First-principles data

1. orthorhombic HCu₂PO₅ (space group Pnnm, orthorhombic), Cl-on-O substitution (ClO) (site 2 of 4), on 1 of 20 sublattice sites: PBE (remark: doubtful: the moment doesn't fit the electron count, so bands are partly filled on this k-mesh) net spin magnetic moment per cell 5.107 μB, max. atomic spin moment ms 0.557 μB
2. GeSi11 (space group C2), neutral H interstitial, 36-atom cell: HSE06 (remark: doubtful) net spin magnetic moment per cell 0.000 μB, max. atomic spin moment ms 0.000 μB
3. tetragonal KMgP (potassium magnesium phosphide) (space group P4/nmm, tetragonal), neutral K vacancy (VK), simulation box of 24 atoms: PBEsol (remark: doubtful: the moment doesn't fit the electron count, so bands are partly filled on this k-mesh) net spin magnetic moment per cell 0.520 μB, max. atomic spin moment ms 0.049 μB
4. 4H-GaSe, Fe-on-Ga substitution (FeGa) (site 1 of 4), 12.5% Fe substitution: PBE+D3(BJ) (remark: doubtful: the moment doesn't fit the electron count, so bands are partly filled on this k-mesh) net spin magnetic moment per cell 2.187 μB, max. atomic spin moment ms 1.982 μB
5. ZnTiO2Cl2, S substituting for Cl (next to 2 Ti) in a sheet, 1 in 8: PBEsol net spin magnetic moment per cell 1 μB, max. atomic spin moment ms 0.436 μB
6. monoclinic ordered In₀.₂Ga₀.₈As (space group Cm, monoclinic), neutral As vacancy (VAs) (site 2 of 5), simulation box of 30 atoms: PBE+rVV10L (remark: doubtful: the moment doesn't fit the electron count, so bands are partly filled on this k-mesh) net spin magnetic moment per cell 0.778 μB, max. atomic spin moment ms 0.064 μB
7. InGa3Al2Sb6 (space group P3m1), neutral Ga vacancy (site 2 of 3), 36-atom cell: PBEsol (remark: doubtful: the moment doesn't fit the electron count, so bands are partly filled on this k-mesh) net spin magnetic moment per cell 0.556 μB, max. atomic spin moment ms 0.076 μB
8. rhombohedral ordered Ga₀.₅Al₀.₅Sb (space group R3m, rhombohedral), Ti-on-Al substitution (TiAl), on 1 of 7 sublattice sites: PBE+U net spin magnetic moment per cell 1.001 μB, max. atomic spin moment ms 0.818 μB